Simulation summary

Calculations on a neutral vacancy on the Sr sublattice (V_Sr) in Ba3SrTi4O12 [I4mm] (Sr-rich conditions) with DFT (r2SCAN) yield a ΔE_f without atomic relaxation of 10.61 eV and a net moment change of 1.9 Bohr magnetons.